Computed values

[r2SCAN+SOC] Ca2LiAuIn4 [Amm2], on the lattice of Sr2LiAuIn4: density of states within about 0.2 eV of the Fermi level = 0.356 states/eV per atom
[DFT-r2SCAN] Co4NbB2 [Cmmm, orthorhombic], magnetic ordering: ferromagnetic: density of states within about 0.2 eV of the Fermi level = 0.583 states/eV per atom, spin polarisation near the Fermi level = -26.08 %, largest spin moment on one atom = 1.453 μB
[HSE12s] Pt2CoCr [P4/mmm, tetragonal], +1.5% (001) biaxial strain (remark: doubtful: it relaxed to a cell whose proportions differ from the given one's by over 8%): density of states within about 0.2 eV of the Fermi level = 0.675 states/eV per atom, spin polarisation near the Fermi level = 4.12 %, largest spin moment on one atom = 3.705 μB, energy relative to the unstrained cell = 156.9 meV/atom, mean in-plane stress, positive in tension = 5.614 GPa
[SOGGA11] Sn2MnZr6 [P-62m, hexagonal], under 2 GPa: density of states within about 0.2 eV of the Fermi level = 1.117 states/eV per atom
[r2SCAN+rVV10] Ti5Si3Ge2 [Cm, monoclinic], at the lattice parameters of Sn5Si3Ge2: density of states within about 0.2 eV of the Fermi level = 1.012 states/eV per atom
[DFT (LDA)] RbIr3O6 [C2/m]: density of states within about 0.2 eV of the Fermi level = 0.725 states/eV per atom
[DFT-PBEsol] Ag2Cu3 [I4/mmm]: density of states within about 0.2 eV of the Fermi level = 0.291 states/eV per atom
[DFT-HSE06] PdTe5 [Cmmm, orthorhombic] (remark: doubtful): density of states within about 0.2 eV of the Fermi level = 0.250 states/eV per atom
[optB86b-vdW] GaRhW3V3 [R3, rhombohedral]: density of states within about 0.2 eV of the Fermi level = 1.327 states/eV per atom
[DFT-r2SCAN] Ni5Co2Sn [I4/mmm]: density of states within about 0.2 eV of the Fermi level = 0.786 states/eV per atom, spin polarisation near the Fermi level = -56.03 %, largest spin moment on one atom = 2.035 μB
[DFT (LDA)] NiCoRuSi6 [Imm2, orthorhombic]: density of states within about 0.2 eV of the Fermi level = 0.355 states/eV per atom
[rSCAN] NiEuGe3 [I4mm, tetragonal] (remark: doubtful: the average over energy may be far from the value at the Fermi level itself, and can even change the other way): density of states within about 0.2 eV of the Fermi level = 0.547 states/eV per atom, spin polarisation near the Fermi level = 41.11 %
[r2SCAN+rVV10] AgIr5 [P4/mmm, tetragonal]: density of states within about 0.2 eV of the Fermi level = 0.859 states/eV per atom
[DFT-r2SCAN] FeNi [P4_2/mmc, tetragonal], P42/mmc symmetry prior to optimization: density of states within about 0.2 eV of the Fermi level = 0.555 states/eV per atom, spin polarisation near the Fermi level = -47.25 %, largest spin moment on one atom = 3.017 μB [experiment: Fe0.5Ni0.5 (alloy, Fm-3m): ordered moment = 2.54 μB (single crystal, for Fe, 300 K, disordered, neutron scattering)]
[r2SCAN-L] Mo2NbS3Se3 [P3m1, trigonal], ε_[1-100] = +1%, uniaxial: density of states within about 0.2 eV of the Fermi level = 0.325 states/eV per atom
[SCAN] Al5Rh4Ti [P4/mmm, tetragonal], (001)-plane biaxial strain: -2.25%, cell clamped out of plane: density of states within about 0.2 eV of the Fermi level = 0.299 states/eV per atom
[DFT (LDA)] Au4Ba3Sr [P3m1, trigonal], at the lattice parameters of SrCa3Au4: density of states within about 0.2 eV of the Fermi level = 0.679 states/eV per atom
[DFT (LDA)] Sc2C (discandium carbide) [P-3m1, trigonal], (0001)-plane biaxial strain: -2.25%, cell clamped out of plane: density of states within about 0.2 eV of the Fermi level = 0.852 states/eV per atom, mean Fermi velocity = 2.184 10⁵ m/s, energy relative to the unstrained cell = 13.52 meV/atom, mean in-plane stress, positive in tension = -6.474 GPa
[DFT-r2SCAN] VRu3 [Pm-3m]: density of states within about 0.2 eV of the Fermi level = 1.117 states/eV per atom, mean Fermi velocity = 4.602 10⁵ m/s
[DFT-PBEsol] InCu2Li6 [Immm, orthorhombic], at the lattice parameters of Cu2Au6In: density of states within about 0.2 eV of the Fermi level = 0.387 states/eV per atom
[DFT-PBEsol] Sc3S4 [Cmmm, orthorhombic]: density of states within about 0.2 eV of the Fermi level = 0.256 states/eV per atom, shear modulus (Hill average) = 54.90 GPa, Young's modulus (Hill average) = 133.7 GPa, Poisson's ratio (Hill average) = 0.218, longitudinal speed of sound in a polycrystal = 6.842 km/s, transverse speed of sound in a polycrystal = 4.109 km/s
[vdW-DF-C09] Nb2ScKO6 [I-42m, tetragonal]: density of states within about 0.2 eV of the Fermi level = 0.601 states/eV per atom
[DFT-r2SCAN] NiPd2TiGe2 [P-4m2, tetragonal]: density of states within about 0.2 eV of the Fermi level = 1.038 states/eV per atom
[DFT (LDA)] ZrCa2S2Se2 [I4/mmm, tetragonal], under 1 GPa: density of states within about 0.2 eV of the Fermi level = 0.099 states/eV per atom
[DFT (LDA)] CrB3 [R-3m, rhombohedral], at the lattice parameters of VB3: density of states within about 0.2 eV of the Fermi level = 0.396 states/eV per atom
[DFT (LDA)] Rh6TiHf [P4/mmm, tetragonal]: density of states within about 0.2 eV of the Fermi level = 0.941 states/eV per atom
[DFT (LDA)] Ti3Sc2N4 [P-3m1, trigonal], +1% (0001) biaxial strain: density of states within about 0.2 eV of the Fermi level = 0.480 states/eV per atom
[DFT-r2SCAN] V4W2NbTa2 [C2/m, monoclinic]: density of states within about 0.2 eV of the Fermi level = 1.239 states/eV per atom
[r2SCAN-L] Sc5GaTe4 [I4/m], at 2 GPa: density of states within about 0.2 eV of the Fermi level = 0.515 states/eV per atom
[WC] T′-phase lanthanum cuprate, applied [001]–[110] shear of +3.6%: density of states within about 0.2 eV of the Fermi level = 0.149 states/eV per atom
[r2SCAN+SOC] TiRh7 [Fm-3m], -1% biaxial strain in the (110) plane (remark: doubtful: the k-mesh, or the interpolation on it, may be too coarse): density of states within about 0.2 eV of the Fermi level = 0.828 states/eV per atom
[DFT-r2SCAN] In3WMn4 [P4/mmm, tetragonal], at the lattice parameters of Ti4WIn3: density of states within about 0.2 eV of the Fermi level = 0.626 states/eV per atom, spin polarisation near the Fermi level = 1.72 %, largest spin moment on one atom = 3.959 μB